Computed values

PBE+D3(BJ) predicts that a 2D sheet of rhombohedral Sb$_2$SeTe$_2$ [No. 160] (2-layer slab) has a mean nearest-neighbour distance of 2.952 angstrom, a vertical distance between the top and bottom atoms of 17.04 angstrom and a mean interlayer distance of 9.784 angstrom.
DFT (r2SCAN) predicts that trigonal SnCdSrH$_2$ [No. 156] (remark: without LO-TO splitting) has a highest-frequency Γ mode without LO–TO splitting of 1388 cm-1.
vdW-DF-cx predicts that a (110) slab of orthorhombic Zn$_2$NiPt [No. 47] (10.7 Å thick layer) has a work function of 4.6 eV.
r2SCAN+D4 predicts that a 2D sheet of monoclinic InBi$_2$SbTe$_6$ [No. 8] (2-layer slab) (remark: doubtful) has an ionisation energy of 5.2 eV.
DFT-PBEsol predicts that a (001) slab of monoclinic ordered Hf$_{0.5}$Zr$_{0.5}$O$_2$ [No. 4] (15.9 Å thick layer) has a calculated minimum direct energy gap of 3.259 eV.
PBE+D3(BJ) gives NiTiCl6 [R3] a volume per atom of 22 Å^3/atom.
DFT (r2SCAN) predicts that O$_{N}$ (next to 3 Hf and 3 Zr) in trigonal ZrTaHfN$_3$ [No. 156] (doped with 16.7% oxygen) has a DOS near E$_F$ (about ±0.4 eV) of 0.345 states/eV per atom.
DFT-PBEsol gives a (001) slab of C49 TiSi$_2$ (5.3 Å thick layer) a surface energy per unit area of 2.0 J/m^2.
DFT (LDA) gives V$_{Hf}$ (q = 0) in trigonal NbHfN$_2$ [No. 164] (32-atom simulation cell) a DOS near E$_F$ (about ±0.4 eV) of 0.299 states/eV per atom.
SevenNet-0 (machine-learned potential) gives a neutral Sb interstitial in NiSb2 [Pnnm] (24-atom cell, Ni-rich) an E$_f$ of 1.5 eV.
Stillinger-Weber (force field) predicts that a (11$\bar{2}$0) slab of trigonal ordered CdS$_{0.75}$Se$_{0.25}$ [No. 156] (10.6 Å thick layer) has a surface energy per unit area of 0.9 J/m^2.
mBJ predicts that monoclinic GaAlSc$_4$N$_6$ [No. 8] has an electron band mass of 0.67 m0.
r2SCAN+SOC predicts that V$_{Sb}$ (q = 0) (next to 1 Ga and 3 In) in trigonal GaIn$_2$Sb$_3$ [No. 156] (24-atom supercell, elemental reference states) (remark: doubtful: it includes the strain energy of another functional's geometry) has an E$_f$ of 2.4 eV.
DFT-PBE gives monoclinic ordered Sn$_{0.4}$Ge$_{0.6}$ [No. 12] a shortest distance between non-H atoms of 2.501 angstrom.
DFT-PBE predicts that O$_{i}$ (q = 0) in hexagonal LiBC [No. 194] (54-atom simulation cell) has a maximum host-atom displacement of 0.265 angstrom.
DFT-PBEsol predicts that As substituting for Si (site 2 of 5) in GeSi5 [C2/m] (1 in 30) (remark: doubtful) has a substitution energy E$_{sub}$ of 0.3 eV.